Task: estimate the harmonic transition-state theory on RPBE//rev-vdW-DF2 result for the reaction CH3CH(CH3)OH* → CH3C(CH3)OH* + H* on Ru(0001) precovered with 1.9 (MeCp) per nm² (1.59 nm² cell) (remark: any barrier to entering the layer is left out; may be too fast, as any rise to the separated fragments isn't counted).
Answer: log10 of the probability of reaction per impinging gas molecule at 300 °C, provided the layer does not block it -16.7